When cubic In3Cu (Pm-3m) is calculated with LDA, the density of states within about 0.2 eV of the Fermi level is 0.432 states/eV per atom and the mean Fermi velocity is 12.97 10⁵ m/s.
When rhombohedral PbInSb (R3m) is calculated with PBEsol, the volume is 30.5 Å³ per atom.
When Pb3CGe2 (P-4m2) is calculated with r²SCAN-L, the density of states within about 0.4 eV of the Fermi level is 0.263 states/eV per atom.
We ran r²SCAN on tetragonal Pu2SOF2 (P-4m2) (P-4m2-ordered, unlike-pair fraction 67%) and found that its magnetic moment is 1.67 μB per atom.
When tetragonal CdK2H4 (I4/mmm) is calculated with SevenNet-0 (machine-learned potential), the shear modulus (Hill average) is 12.65 GPa, the Young's modulus (Hill average) is 31.63 GPa, the elastic constant C11 is 33.31 GPa, the elastic constant C12 is 10.48 GPa, the elastic constant C13 is 16.31 GPa and the elastic constant C33 is 39.77 GPa.
When Y2S2Te (I4/mmm) is calculated with MACE-MPA-0 (machine-learned potential) (remark: without LO-TO splitting), the highest zone-center phonon is 312 cm⁻¹.
When trigonal NiAuF6 (P-3) is calculated with PET-OMat-S (machine-learned potential), the shear modulus (Hill average) is 14.36 GPa, the Young's modulus (Hill average) is 36.04 GPa, the highest zone-centre vibration of the computed cell is 543.1 cm⁻¹, the energy relative to the R-3 order is 43.03 meV/atom, the Poisson's ratio (Hill average) is 0.255 and the longitudinal speed of sound in a polycrystal is 2.842 km/s.
When C4Cl3CoO4Si (R3) (+0.75% uniaxial strain along [11-20]) is calculated with vdW-DF-cx (remark: doubtful), the electron effective mass is 7.94 electron masses.
When monoclinic InB3As4 (Cm) is calculated with MS1, the volume is 23.3 Å³ per atom.
When orthorhombic Ag5Pd4 (Immm) (ε_biax = +3% in the (100) plane, all other strains zero) is calculated with r²SCAN, the mean distance to the nearest neighbour is 2.849 Å, the shortest distance from Ag to its first shell of neighbours is 2.850 Å and the longest distance from Ag to its first shell of neighbours is 2.999 Å.
We ran HSE06 on Fe2Pt3Ni7 (C2/m) and found that its volume is 12.6 Å³ per atom.
We ran HSE06+D3(BJ) on monoclinic C2H4N2O2 (P21/c) and found that its electron effective mass is 1.19 electron masses.
We ran HSE06 on orthorhombic In4Rh6NbTi (Cmmm) and found that its volume is 16.2 Å³ per atom.
We ran MACE-MPA-0 (machine-learned potential) on rhombohedral ordered InP0.8As0.2 (R-3m) and found that its elastic constant C44 is 38.81 GPa, its Poisson's ratio (Hill average) is 0.308, its longitudinal speed of sound in a polycrystal is 4.488 km/s, its transverse speed of sound in a polycrystal is 2.363 km/s and its elastic Debye temperature is 282.7 K.
We ran HSE06 on rhombohedral SnCdK2I6 (R3) (ε_biax = +2% in the (0001) plane, all other strains zero) and found that its mean distance to the nearest neighbour is 3.111 Å, its shortest distance from Cd to its first shell of neighbours is 2.900 Å and its longest distance from Cd to its first shell of neighbours is 3.273 Å.
When Si2H7NS (Cc) is calculated with HSE06 (remark: doubtful), the hole mass (harmonic mean over directions) is 1.702 m_e.
We ran PBEsol on Heusler TiCo2Al (Fm-3m) and found that its volume is 11.9 Å³ per atom.
We ran PBEsol on trigonal AlGa5N3As3 (P3m1) and found that its volume is 16.4 Å³ per atom.
We ran PBEsol on tetragonal Co7Fe2Mn5 (P4/mmm) and found that its volume is 11.1 Å³ per atom.
We ran HSE06 on cubic NbCaO3 and found that its density of states within about 0.2 eV of the Fermi level is 0.201 states/eV per atom.
When tetragonal Cu8Co (I4/mmm) is calculated with SevenNet-0 (machine-learned potential), the elastic constant C44 is 48.42 GPa, the Poisson's ratio (Hill average) is 0.380, the longitudinal speed of sound in a polycrystal is 4.614 km/s, the transverse speed of sound in a polycrystal is 2.027 km/s and the elastic Debye temperature is 299.9 K.
We ran r²SCAN on Cu2GeSn3O6 (Cm) and found that its volume is 15.9 Å³ per atom.
When cubic BiI (Pm-3m) is calculated with LDA (VWN) (remark: doubtful: it includes the strain energy of another functional's geometry), the energy relative to the C2/m structure is 441.9 meV/atom.
When rhombohedral Zn3Mg4O7 (R-3m) (under an applied pressure of 8 GPa) is calculated with r²SCAN, the lattice constant a is 2.953 Å, the lattice constant c is 50.58 Å, the density is 5.288 g/cm³, the mean distance to the nearest neighbour is 2.077 Å, the shortest distance from O to its first shell of neighbours is 2.063 Å and the longest distance from O to its first shell of neighbours is 2.112 Å.